We ran r²SCAN on Pd3Zn5 (space group No. 65) and found that its shear modulus of elasticity is 44.2 GPa, its modulus of elasticity in tension is 120 GPa, its Poisson's ratio σ is 0.36, its ρ_calc is 9.58 g/cm^3, its bulk modulus B is 141 GPa and its universal anisotropy index A^U is 0.96.

When Sc5PTe5 (space group No. 12) is calculated with r2SCAN+rVV10, the shear modulus of elasticity is 41.2 GPa, the modulus of elasticity in tension is 101 GPa, the Poisson's ratio σ is 0.23, the ρ_calc is 5.26 g/cm^3, the bulk modulus B is 61.9 GPa and the universal anisotropy index A^U is 0.54.

We ran r²SCAN on Ir3AuZn4 (space group I4/mmm) and found that its shear modulus of elasticity is 71.2 GPa, its modulus of elasticity in tension is 192 GPa, its Poisson's ratio σ is 0.34, its ρ_calc is 15.4 g/cm^3, its bulk modulus B is 206 GPa and its universal anisotropy index A^U is 1.6.

When norrishite (KLiMn2Si4O12) is calculated with r2SCAN+U, the shear modulus of elasticity is 31.1 GPa, the modulus of elasticity in tension is 82.1 GPa, the Poisson's ratio σ is 0.32, the ρ_calc is 3.24 g/cm^3, the bulk modulus B is 57.2 GPa and the universal anisotropy index A^U is 15. Experimentally, KLiMn2Si4O12 (C2/m) has a density of 3.26 g/cm³ (norrishite, printed as specific gravity).

We ran r²SCAN on YAgS2 (space group No. 10) and found that its shear modulus of elasticity is 18.5 GPa, its modulus of elasticity in tension is 49.9 GPa, its Poisson's ratio σ is 0.35, its ρ_calc is 4.64 g/cm^3, its bulk modulus B is 48.1 GPa and its universal anisotropy index A^U is 3.6.

We ran r2SCAN+rVV10 on SeS2 (space group No. 5) and found that its shear modulus of elasticity is 9.0 GPa, its modulus of elasticity in tension is 23.1 GPa, its Poisson's ratio σ is 0.28, its ρ_calc is 3.12 g/cm^3, its bulk modulus B is 11.6 GPa and its universal anisotropy index A^U is 11.

When La2Ni2In (space group No. 55) is calculated with r²SCAN, the shear modulus of elasticity is 25.9 GPa, the modulus of elasticity in tension is 68.7 GPa, the Poisson's ratio σ is 0.33, the ρ_calc is 7.40 g/cm^3, the bulk modulus B is 65.2 GPa and the universal anisotropy index A^U is 0.40.

We ran r²SCAN on Be2Si2AsP3 (space group C2) and found that its shear modulus of elasticity is 73.2 GPa, its modulus of elasticity in tension is 175 GPa, its Poisson's ratio σ is 0.20, its ρ_calc is 2.92 g/cm^3, its bulk modulus B is 95.6 GPa and its universal anisotropy index A^U is 0.27.